Relaxed structures from a DFT study of AlH(acac) adsorbed on Al-terminated Ni2Al3(10-11)

They can include metastable forms and reference structures, such as a clean host or a free molecule. Learned potentials proposed many of the starting structures, and made any amorphous part.

A slab (Al61C5H8Ni30O2), relaxed in rev-vdW-DF2 with the first 50 atoms held:
106
Lattice="11.7163 0 0 -5.5533 10.3166 0 0 0 25" pbc="T T F"
Al 5.361 1.13 6
Al 1.908 3.193 6
Al -1.546 5.256 6
Al 6.716 7.32 6
Al 3.262 9.383 6
Al 2.685 0.572 6.107
Al 8.154 1.882 6.054
Al -0.769 2.635 6.107
Al 4.7 3.946 6.054
Al 7.493 4.698 6.107
Al 1.246 6.009 6.054
Al 4.039 6.762 6.107
Al -2.208 8.072 6.054
Al 0.585 8.825 6.107
Al 6.055 10.136 6.054
Ni 9.837 0.777 7.418
Ni 6.383 2.841 7.418
Ni 2.929 4.904 7.418
Ni -0.524 6.967 7.418
Ni -3.978 9.031 7.418
Ni 7.162 0.221 7.528
Ni 3.708 2.284 7.528
Ni 0.254 4.348 7.528
Ni -3.2 6.411 7.528
Ni 5.063 8.474 7.528
Al 2.598 0.427 8.839
Al -0.856 2.49 8.839
Al 7.407 4.553 8.839
Al 3.953 6.617 8.839
Al 0.499 8.68 8.839
Al 5.391 1.179 8.892
Al 8.184 1.932 8.946
Al 1.937 3.243 8.892
Al 4.73 3.995 8.946
Al -1.517 5.306 8.892
Al 1.276 6.059 8.946
Al 6.746 7.369 8.892
Al -2.178 8.122 8.946
Al 3.292 9.433 8.892
Al 6.085 10.185 8.946
Ni 7.074 0.074 10.257
Ni 3.62 2.138 10.257
Ni 0.166 4.201 10.257
Ni -3.287 6.264 10.257
Ni 4.975 8.328 10.257
Ni 0.945 1.582 10.366
Ni 9.207 3.645 10.366
Ni 5.753 5.708 10.366
Ni 2.299 7.771 10.366
Ni -1.155 9.835 10.366
Al 8.094 1.794 11.649
Al -2.259 7.99 11.646
Al 5.999 10.064 11.614
Al 2.611 0.458 11.695
Al -0.841 2.511 11.703
Al 4.659 3.867 11.65
Al -1.472 5.361 11.726
Al 1.195 5.912 11.692
Al 3.964 6.621 11.72
Al 6.756 7.432 11.742
Al 0.522 8.701 11.723
Al 5.413 1.226 11.76
Al 1.983 3.287 11.757
Al 7.429 4.612 11.766
Al 3.314 9.46 11.752
Ni 9.868 0.823 13.221
Ni 0.818 1.385 13.203
Ni 9.114 3.483 13.159
Ni -0.483 7.049 13.249
Ni 2.186 7.572 13.226
Ni -3.924 9.145 13.211
Ni -1.245 9.678 13.168
Ni 6.43 2.902 13.268
Ni 2.949 4.999 13.287
Ni 5.646 5.498 13.26
Al 5.842 9.743 14.342
Al 2.745 0.678 14.436
Al 1.852 3.198 14.446
Al 4.497 3.632 14.41
Al -1.698 5.35 14.405
Al 6.86 7.226 14.401
Al -2.327 7.934 14.434
Al 3.178 9.394 14.442
Al 5.413 1.082 14.46
Al 8.064 1.695 14.477
Al -0.811 2.562 14.476
Al 4.131 6.874 14.463
Al 0.577 8.826 14.516
Al 7.456 4.578 14.649
Al 1.066 5.789 14.591
O -1.918 5.119 16.27
O -0.913 2.654 16.361
C 8.45 4.557 16.549
Al -0.249 4.422 16.666
H 10.03 0.186 16.977
C 9.582 2.291 16.95
C 8.53 3.155 17
H 7.714 6.48 17.22
H 7.639 2.786 17.519
C 9.647 0.975 17.648
C 7.793 5.448 17.595
H 6.777 5.09 17.825
H 8.662 0.669 18.024
H 0.203 4.498 18.191
H 10.349 1.047 18.496
H 8.379 5.463 18.531

A slab (Al61C5H8Ni30O2), relaxed in rev-vdW-DF2 with the first 50 atoms held:
106
Lattice="11.7163 0 0 -5.5533 10.3166 0 0 0 25" pbc="T T F"
Al 5.361 1.13 6
Al 1.908 3.193 6
Al -1.546 5.256 6
Al 6.716 7.32 6
Al 3.262 9.383 6
Al 2.685 0.572 6.107
Al 8.154 1.882 6.054
Al -0.769 2.635 6.107
Al 4.7 3.946 6.054
Al 7.493 4.698 6.107
Al 1.246 6.009 6.054
Al 4.039 6.762 6.107
Al -2.208 8.072 6.054
Al 0.585 8.825 6.107
Al 6.055 10.136 6.054
Ni 9.837 0.777 7.418
Ni 6.383 2.841 7.418
Ni 2.929 4.904 7.418
Ni -0.524 6.967 7.418
Ni -3.978 9.031 7.418
Ni 7.162 0.221 7.528
Ni 3.708 2.284 7.528
Ni 0.254 4.348 7.528
Ni -3.2 6.411 7.528
Ni 5.063 8.474 7.528
Al 2.598 0.427 8.839
Al -0.856 2.49 8.839
Al 7.407 4.553 8.839
Al 3.953 6.617 8.839
Al 0.499 8.68 8.839
Al 5.391 1.179 8.892
Al 8.184 1.932 8.946
Al 1.937 3.243 8.892
Al 4.73 3.995 8.946
Al -1.517 5.306 8.892
Al 1.276 6.059 8.946
Al 6.746 7.369 8.892
Al -2.178 8.122 8.946
Al 3.292 9.433 8.892
Al 6.085 10.185 8.946
Ni 7.074 0.074 10.257
Ni 3.62 2.138 10.257
Ni 0.166 4.201 10.257
Ni -3.287 6.264 10.257
Ni 4.975 8.328 10.257
Ni 0.945 1.582 10.366
Ni 9.207 3.645 10.366
Ni 5.753 5.708 10.366
Ni 2.299 7.771 10.366
Ni -1.155 9.835 10.366
Al 8.091 1.806 11.646
Al 4.672 3.849 11.64
Al 1.194 5.936 11.642
Al 2.592 0.423 11.678
Al -0.862 2.501 11.696
Al 1.968 3.304 11.722
Al 7.424 4.58 11.734
Al 3.985 6.654 11.714
Al 6.779 7.416 11.732
Al -2.272 7.974 11.681
Al 0.5 8.681 11.685
Al 5.995 10.023 11.711
Al -1.481 5.346 11.761
Al 3.311 9.491 11.77
Al 5.403 1.194 11.859
Ni 0.832 1.443 13.132
Ni 9.08 3.459 13.199
Ni 2.973 5.026 13.226
Ni 5.64 5.504 13.202
Ni 2.23 7.599 13.18
Ni -3.915 9.113 13.228
Ni -1.262 9.672 13.154
Ni 9.954 0.843 13.319
Ni 6.433 2.894 13.323
Ni -0.503 7.091 13.293
Al 2.68 0.708 14.414
Al 7.99 1.508 14.39
Al -0.741 2.744 14.435
Al 1.847 3.257 14.375
Al 4.471 3.614 14.385
Al -1.634 5.305 14.441
Al 1.068 5.795 14.412
Al 6.735 7.331 14.394
Al 0.716 8.957 14.385
Al 7.498 4.739 14.499
Al 4.095 6.766 14.5
Al 3.447 9.303 14.458
Al -2.291 7.994 14.619
Al 5.328 1.07 14.725
Al 6.135 10.057 14.733
O 2.312 0.563 16.239
O -2.137 8.492 16.442
C -4.566 10.288 16.601
Al -1.577 10.281 16.811
H 0.156 1.931 17.057
C -3.279 8.162 17.216
C -4.361 8.974 17.251
H -2.829 6.07 17.364
C 0.305 0.954 17.546
H 11.033 0.571 17.848
H 6.526 8.632 17.878
C -3.094 6.92 18.016
H 4.244 0.021 18.382
H 0.909 1.122 18.455
H 7.71 6.667 18.572
H -2.265 7.054 18.731

A slab (Al61C5H8Ni30O2), relaxed in rev-vdW-DF2 with the first 50 atoms held:
106
Lattice="11.7163 0 0 -5.5533 10.3166 0 0 0 25" pbc="T T F"
Al 5.361 1.13 6
Al 1.908 3.193 6
Al -1.546 5.256 6
Al 6.716 7.32 6
Al 3.262 9.383 6
Al 2.685 0.572 6.107
Al 8.154 1.882 6.054
Al -0.769 2.635 6.107
Al 4.7 3.946 6.054
Al 7.493 4.698 6.107
Al 1.246 6.009 6.054
Al 4.039 6.762 6.107
Al -2.208 8.072 6.054
Al 0.585 8.825 6.107
Al 6.055 10.136 6.054
Ni 9.837 0.777 7.418
Ni 6.383 2.841 7.418
Ni 2.929 4.904 7.418
Ni -0.524 6.967 7.418
Ni -3.978 9.031 7.418
Ni 7.162 0.221 7.528
Ni 3.708 2.284 7.528
Ni 0.254 4.348 7.528
Ni -3.2 6.411 7.528
Ni 5.063 8.474 7.528
Al 2.598 0.427 8.839
Al -0.856 2.49 8.839
Al 7.407 4.553 8.839
Al 3.953 6.617 8.839
Al 0.499 8.68 8.839
Al 5.391 1.179 8.892
Al 8.184 1.932 8.946
Al 1.937 3.243 8.892
Al 4.73 3.995 8.946
Al -1.517 5.306 8.892
Al 1.276 6.059 8.946
Al 6.746 7.369 8.892
Al -2.178 8.122 8.946
Al 3.292 9.433 8.892
Al 6.085 10.185 8.946
Ni 7.074 0.074 10.257
Ni 3.62 2.138 10.257
Ni 0.166 4.201 10.257
Ni -3.287 6.264 10.257
Ni 4.975 8.328 10.257
Ni 0.945 1.582 10.366
Ni 9.207 3.645 10.366
Ni 5.753 5.708 10.366
Ni 2.299 7.771 10.366
Ni -1.155 9.835 10.366
Al 4.654 3.859 11.619
Al 1.2 5.929 11.637
Al 6.009 10.052 11.643
Al 2.597 0.437 11.702
Al 5.405 1.225 11.723
Al 8.101 1.771 11.703
Al -0.846 2.489 11.702
Al 7.414 4.571 11.699
Al 3.956 6.629 11.691
Al -2.271 7.985 11.653
Al 0.524 8.711 11.732
Al 1.962 3.279 11.776
Al -1.486 5.353 11.755
Al 6.758 7.402 11.822
Al 3.334 9.473 11.764
Ni -1.247 9.667 13.146
Ni 0.837 1.374 13.22
Ni 6.435 2.863 13.186
Ni 9.111 3.517 13.17
Ni 5.626 5.523 13.182
Ni 2.198 7.605 13.201
Ni 9.86 0.884 13.312
Ni 3.004 4.993 13.259
Ni -0.489 7.033 13.266
Ni -3.936 9.109 13.28
Al 4.524 3.57 14.345
Al 2.786 0.672 14.436
Al 5.5 1.033 14.389
Al -0.73 2.701 14.441
Al 1.106 5.738 14.387
Al 4.136 6.936 14.414
Al 3.095 9.492 14.448
Al 5.821 9.765 14.388
Al 1.877 3.188 14.478
Al 7.369 4.585 14.466
Al -1.55 5.269 14.499
Al -2.306 7.923 14.465
Al 0.551 8.783 14.541
Al 6.809 7.228 14.602
Al 8.118 1.88 14.72
O 7.48 4.263 16.29
O -1.781 5.271 16.425
C 8.051 2.911 16.598
Al 8.195 5.933 16.707
C 9.417 3.029 17.142
C -1.443 4.084 17.097
H 6.094 2.155 17.155
H 0.66 4.506 17.182
C 7.1 2.257 17.592
H 9.765 2.157 17.704
C -0.16 4.186 17.848
H 7.454 1.248 17.855
H 8.074 6.42 18.217
H 0.113 3.226 18.307
H 7.016 2.855 18.516
H -0.255 4.947 18.64

A slab (Al61C5H8Ni30O2), relaxed in rev-vdW-DF2 with the first 50 atoms held:
106
Lattice="11.7163 0 0 -5.5533 10.3166 0 0 0 25" pbc="T T F"
Al 5.361 1.13 6
Al 1.908 3.193 6
Al -1.546 5.256 6
Al 6.716 7.32 6
Al 3.262 9.383 6
Al 2.685 0.572 6.107
Al 8.154 1.882 6.054
Al -0.769 2.635 6.107
Al 4.7 3.946 6.054
Al 7.493 4.698 6.107
Al 1.246 6.009 6.054
Al 4.039 6.762 6.107
Al -2.208 8.072 6.054
Al 0.585 8.825 6.107
Al 6.055 10.136 6.054
Ni 9.837 0.777 7.418
Ni 6.383 2.841 7.418
Ni 2.929 4.904 7.418
Ni -0.524 6.967 7.418
Ni -3.978 9.031 7.418
Ni 7.162 0.221 7.528
Ni 3.708 2.284 7.528
Ni 0.254 4.348 7.528
Ni -3.2 6.411 7.528
Ni 5.063 8.474 7.528
Al 2.598 0.427 8.839
Al -0.856 2.49 8.839
Al 7.407 4.553 8.839
Al 3.953 6.617 8.839
Al 0.499 8.68 8.839
Al 5.391 1.179 8.892
Al 8.184 1.932 8.946
Al 1.937 3.243 8.892
Al 4.73 3.995 8.946
Al -1.517 5.306 8.892
Al 1.276 6.059 8.946
Al 6.746 7.369 8.892
Al -2.178 8.122 8.946
Al 3.292 9.433 8.892
Al 6.085 10.185 8.946
Ni 7.074 0.074 10.257
Ni 3.62 2.138 10.257
Ni 0.166 4.201 10.257
Ni -3.287 6.264 10.257
Ni 4.975 8.328 10.257
Ni 0.945 1.582 10.366
Ni 9.207 3.645 10.366
Ni 5.753 5.708 10.366
Ni 2.299 7.771 10.366
Ni -1.155 9.835 10.366
Al 4.677 3.869 11.641
Al 1.201 5.931 11.634
Al -2.267 7.986 11.638
Al 5.993 10.071 11.643
Al 2.591 0.458 11.709
Al 5.413 1.239 11.715
Al 8.096 1.781 11.689
Al -0.838 2.517 11.744
Al 1.985 3.289 11.748
Al 3.975 6.619 11.703
Al 0.523 8.709 11.708
Al 7.44 4.604 11.77
Al -1.486 5.348 11.764
Al 6.752 7.421 11.771
Al 3.323 9.465 11.769
Ni -1.272 9.67 13.129
Ni 6.439 2.897 13.237
Ni 9.096 3.452 13.168
Ni -0.469 7.078 13.223
Ni 2.201 7.574 13.191
Ni 9.845 0.865 13.301
Ni 0.791 1.391 13.266
Ni 2.997 5.003 13.252
Ni 5.683 5.482 13.296
Ni -3.936 9.117 13.255
Al 5.352 1.084 14.362
Al 1.862 3.205 14.425
Al 4.516 3.619 14.382
Al -1.603 5.343 14.434
Al 1.062 5.735 14.406
Al 4.148 6.896 14.428
Al 5.831 9.755 14.38
Al 2.723 0.654 14.454
Al 6.873 7.191 14.456
Al -2.293 7.925 14.451
Al 0.599 8.871 14.471
Al 3.184 9.39 14.458
Al 7.978 1.664 14.647
Al -0.816 2.654 14.585
Al 7.522 4.502 14.724
O -1.08 2.815 16.453
O 8.005 3.813 16.456
C 7.782 2.322 16.631
H 5.635 2.675 16.781
Al -1.993 4.44 16.79
H 0.264 0.645 17.328
C 10.175 1.798 17.303
C 6.448 2.183 17.34
C 8.845 1.636 17.416
H 6.178 1.121 17.457
C -0.464 1.079 18.036
H 8.497 0.86 18.104
H 6.491 2.647 18.342
H -1.721 4.876 18.298
H 10.838 0.273 18.654
H 0.098 1.774 18.682

A slab (Al61C5H8Ni30O2), relaxed in rev-vdW-DF2 with the first 50 atoms held:
106
Lattice="11.7163 0 0 -5.5533 10.3166 0 0 0 25" pbc="T T F"
Al 5.361 1.13 6
Al 1.908 3.193 6
Al -1.546 5.256 6
Al 6.716 7.32 6
Al 3.262 9.383 6
Al 2.685 0.572 6.107
Al 8.154 1.882 6.054
Al -0.769 2.635 6.107
Al 4.7 3.946 6.054
Al 7.493 4.698 6.107
Al 1.246 6.009 6.054
Al 4.039 6.762 6.107
Al -2.208 8.072 6.054
Al 0.585 8.825 6.107
Al 6.055 10.136 6.054
Ni 9.837 0.777 7.418
Ni 6.383 2.841 7.418
Ni 2.929 4.904 7.418
Ni -0.524 6.967 7.418
Ni -3.978 9.031 7.418
Ni 7.162 0.221 7.528
Ni 3.708 2.284 7.528
Ni 0.254 4.348 7.528
Ni -3.2 6.411 7.528
Ni 5.063 8.474 7.528
Al 2.598 0.427 8.839
Al -0.856 2.49 8.839
Al 7.407 4.553 8.839
Al 3.953 6.617 8.839
Al 0.499 8.68 8.839
Al 5.391 1.179 8.892
Al 8.184 1.932 8.946
Al 1.937 3.243 8.892
Al 4.73 3.995 8.946
Al -1.517 5.306 8.892
Al 1.276 6.059 8.946
Al 6.746 7.369 8.892
Al -2.178 8.122 8.946
Al 3.292 9.433 8.892
Al 6.085 10.185 8.946
Ni 7.074 0.074 10.257
Ni 3.62 2.138 10.257
Ni 0.166 4.201 10.257
Ni -3.287 6.264 10.257
Ni 4.975 8.328 10.257
Ni 0.945 1.582 10.366
Ni 9.207 3.645 10.366
Ni 5.753 5.708 10.366
Ni 2.299 7.771 10.366
Ni -1.155 9.835 10.366
Al 4.656 3.869 11.648
Al -2.253 8.009 11.625
Al 6.006 10.057 11.638
Al 2.604 0.449 11.71
Al 8.106 1.797 11.662
Al 7.399 4.549 11.734
Al -1.493 5.378 11.715
Al 1.194 5.908 11.655
Al 3.995 6.646 11.734
Al 6.777 7.421 11.745
Al 0.507 8.71 11.704
Al 3.326 9.475 11.719
Al 5.412 1.23 11.803
Al -0.821 2.555 11.766
Al 1.972 3.266 11.767
Ni 2.217 7.586 13.125
Ni 9.897 0.822 13.181
Ni 0.802 1.425 13.23
Ni 9.101 3.465 13.165
Ni 2.94 4.977 13.235
Ni -0.448 7.07 13.242
Ni -1.289 9.616 13.237
Ni 5.644 5.493 13.252
Ni -3.914 9.132 13.256
Ni 6.456 2.937 13.51
Al -2.469 7.596 14.323
Al 2.733 0.759 14.43
Al 1.646 3.289 14.45
Al 4.364 3.552 14.374
Al -1.338 5.134 14.351
Al 6.576 7.396 14.418
Al 0.7 8.902 14.443
Al 3.366 9.259 14.38
Al 5.935 9.935 14.42
Al 5.354 1.032 14.491
Al 8.078 1.465 14.452
Al 7.689 4.965 14.451
Al 1.171 5.905 14.503
Al 4.021 6.709 14.527
Al -0.958 2.495 14.726
O 8.307 1.968 16.234
Al 6.74 2.937 16.257
O 7.578 4.579 16.316
C 9.688 2.401 16.585
H 10.252 0.364 17.087
C 8.745 4.733 17.09
C 9.677 3.755 17.177
H -3.094 6.876 17.158
H 5.793 2.777 17.524
C 10.242 1.363 17.552
H -0.441 1.619 17.837
H -1.168 3.99 17.795
C -2.947 6.021 17.841
H -1.998 6.151 18.377
H 9.63 1.301 18.469
H 7.941 6.05 18.568
